Calculated properties

Cs2PtH4 (space group P42/mnm), (100) surface, 9.1 Å film
functional: PBEsol
surface energy per unit area: 0.2 J/m²